Formula; System; Functional; Remark; Result
amorphous mixed oxide of indium, gallium and zinc in the atomic proportions 5:1:6; "O atom (bonded to 3 In and 1 Zn; 3.25 Å from the defect) at an O vacancy holding two H (charge +2; as one H on metal and a hydroxyl; the missing O was bonded to 1 In and 2 Zn; nearest metals Zn at 1.9 Å, Zn at 2.0 Å, In at 2.2 Å, Zn at 2.7 Å and Zn at 3.1 Å)"; HSE06 on r²SCAN geometries; "such values missed their lab check; a learned potential made the glass"; ¹⁷O quadrupole coupling C_Q (eQV_zz/h) 3.23 MHz
amorphous GaZnO_x (Ga/Zn = 1/5); O atom (bonded to 1 Ga and 3 Zn at 1.87 to 2.04 Å), melt-quench model no. 7, without defects; r2SCAN; "such values missed their lab check; a learned potential made the glass; the sign means little, as η is near 1"; "¹⁷O quadrupole coupling C_Q (eQV_zz/h) -1.68 MHz; quadrupolar asymmetry parameter η_Q 0.94"